Simulation summary

Pd2NiAl (space group I4/mmm) by r2SCAN => E_f -0.54 eV per atom
HgGaAlSe4 (space group I-4) by r²SCAN+rVV10 => n(Se 4p) per atom summed over filled states 4.6, occupied Se 4p band center relative to the valence band maximum -2.18 eV
Mn2NiPd6 (space group Fmmm) by r2SCAN => E_f -0.29 eV per atom
AlIrO4 (space group I41md) by r2SCAN => bulk-to-shear modulus ratio 1.95, v_l 7.25 km/s, shear sound velocity 4.00 km/s, mean acoustic wave velocity 4.46 km/s, Debye temp. 622 K, minimal lattice thermal conductivity (k_min) 1.9 W m-1 K-1
KEuMo2O8 (space group P-1) by r²SCAN shifted to the HSE06 gap => E_onset (direct absorption, α = 1/μm) 2.96 eV, theoretical blueshift of the absorption onset from the bandgap 0.00 eV, E_onset (direct absorption, α = 10/μm) 3.29 eV, optical absorption coefficient for vertical transitions at a wavelength of 589 nm 0.00 per μm, ideal solar cell efficiency η (thickness L = 0.5 μm, direct absorption) 5.0 %
PdSnS (space group P213) by r2SCAN => bulk modulus 104 GPa
RbNbOCl4 (space group C2) by r²SCAN+rVV10 => electron effective mass m_n* (density of states) 3.5 m_e, electron effective density of states (Nc) at 300 K 1.6e+20 per cm³, splitting between the lowest and second-lowest conduction bands 0.62 eV, hole effective mass 3.8 m_e, effective hole mass for density of states calculations 11 m_e, effective density of states at the valence band edge at 300 K 9.3e+20 per cm³
NiPdSi (space group P-62m) by r2SCAN => g(E_F) 0.23 per eV per atom